Ca2ThSi8O20 [I422, #97], H in an interstitial position, defect formation energy minimized over growth conditions; r2SCAN with HSE06 band edges; formation energy (charge +1, Fermi level at VBM) -2.18 eV; formation energy (charge 0, Fermi level at VBM) 2.95 eV; formation energy (charge -1, Fermi level at VBM) 6.94 eV
Mg3Te2Se [Cc, #9], Eu at the Mg position, site at 0 0.07 0, multiplicity 4, Wyckoff letter a; r2SCAN+rVV10 with HSE06 band edges; (1+/0) charge transition level above the VBM 0.63 eV; (1+/0) charge transition level below the CBM 2.57 eV
hexagonal boron nitride, diffusion of interstitial Sb, -1 charge state; HSE (remark: The lowest form's or the saddle's largest moves, in the smaller cell and then in HSE06, add up to over 0.8 Å, so HSE06's value is less sure); barrier to migration along the (0 0 1) plane 0.01 eV
trigonal selenium, monovacancy; HSE (remark: From another starting structure this defect rearranged the whole cell, so a lower form exists, its energies are upper limits, and its levels may be wrong); (2+/1+) charge transition level above the VBM 0.05 eV; (2+/1+) charge transition level below the CBM 1.52 eV; (1+/0) charge transition level above the VBM 0.45 eV; (1+/0) charge transition level below the CBM 1.12 eV; (0/1−) charge transition level above the VBM 0.53 eV; (0/1−) charge transition level below the CBM 1.04 eV
B2 MgPd, (110) surface, top layer MgPd, then MgPd; r²SCAN; displacement of surface magnesium atoms away from the middle of the slab 0.10 Å; displacement of surface palladium atoms away from the middle of the slab -0.17 Å
MgHg2CdTe4 [I-42m, #121], Li at the Mg position; r2SCAN+rVV10 with HSE06 band edges; (0/1−) charge transition level above the VBM 0.03 eV; (0/1−) charge transition level below the CBM 1.08 eV
Zr8Si [I4/mmm, #139], (101) surface, top layer half a plane of Zr2Si, then 3 Zr; r²SCAN; work function 3.8 eV
4H-silicon carbide [P6_3mc, #186], antisite C on the Si sublattice paired with S at the C position; HSE (remark: C_Si–S_C(+2) can rearrange into a lower defect; C_Si–S_C can rearrange into a lower defect; shallow levels aren't counted); highest stable charge state q_max 2 e
As2Te3O11 [P-1], (01-1) surface, ending in Te3O8 over 3 O, from the bulk band edges; r2SCAN+rVV10; E_vac − E_CBM 3.1 eV
C7H7KO6S [P-1, #2], (001) surface, top layer 2 O, then K; r2SCAN+rVV10; mean tensile surface stress (τ_11 + τ_22)/2 0.2 N/m
Ba3Sn2O7 [I4/mmm], (100) surface, ending in Ba3Sn2O7 over Ba3Sn2O7, from the bulk band edges; HSE; E_vac − E_CBM 1.9 eV
bixbyite indium sesquioxide, Zn at the In position paired with an In vacancy; r²SCAN (remark: the host may rearrange around Zn_In–v_In(0)); (0/1−) charge transition level above the VBM 0.95 eV
CeHf7O16 [P1], (010) surface, ending in half a plane of O over O and 2 O and, on the other side, ending in half a plane of O over 2 O; r²SCAN; average surface energy 1.27 J/m2; mean direction-averaged surface stress (tensile positive) 3.6 N/m
Hf4FeIr3 [I4/mmm, #139], neutral Ir vacancy, Wyckoff position 4e at (0, 0, 0.25), Ir-rich limit; r²SCAN; E_f 1.7 eV
KLaTiO4 [P4/nmm], (001) surface, ending in K over O; r²SCAN; mean tensile surface stress (τ_11 + τ_22)/2 0.4 N/m
lithium orthoniobate [P2/c, #13], Li vacancy, 2f site at (0.5, 0.87, 0.25); HSE (remark: further charges may be stable); (1+/1−) charge transition level above the VBM 0.94 eV; (1+/1−) charge transition level below the CBM 4.53 eV
molybdenum, diffusion of interstitial Mo, path: the easiest; r2SCAN on a learned potential's paths; diffusion barrier 0.13 eV
indium gallium zinc oxide [R3m, #160], Be at the Zn position; HSE (remark: further charges may be stable); (3+/2+) charge transition level above the VBM 0.35 eV; (3+/2+) charge transition level below the CBM 2.68 eV; (2+/0) charge transition level above the VBM 0.48 eV; (2+/0) charge transition level below the CBM 2.55 eV
LiGe2N3 [Cmc21], (110) surface, ending in LiGeN over N; r²SCAN; occupied surface-state level above the bulk VBM 0.11 eV; energy separation of unfilled surface states below the conduction-band bottom 0.34 eV; mean tensile surface stress (τ_11 + τ_22)/2 -0.8 N/m
CuNb13O33 [C2/m, #12], W at the Nb position, on the 4i (0.07, 0, 0.73) site; DD-RSH-CAM (remark: By its imaginary polar vibration the perfect crystal would distort at 0 K, and these numbers are for the undistorted form); (1+/0) charge transition level above the VBM 3.02 eV; (1+/0) charge transition level below the CBM 0.00 eV
Mo5Al22 [Fdd2, #43], (100) surface, top layer Al, then MoAl; r²SCAN; work function 4.1 eV
Sr6YMn(BO3)6 [P-1, #2], neutral Mn vacancy, under manganese-rich conditions; r2SCAN+U; variation of the total magnetic moment -7 μB
CoCrS2 [P-4m2, #115]; r2SCAN+rVV10; work function W of the 2D sheet 5.07 eV; net magnetic moment of the monolayer 1 μB per formula unit; geometric thickness of one layer (without vdW radii) 2.54 Å; single-layer strain on separation from the parent crystal -0.4 %; centre-to-centre layer separation in the crystal 5.05 Å; shortest interlayer contact distance d_min 3.68 Å
triclinic bismuth niobate, neutral Nb vacancy, Wyckoff position 2i (0.28, 0.66, 0.68), Nb-rich limit; r²SCAN; E_f 13.3 eV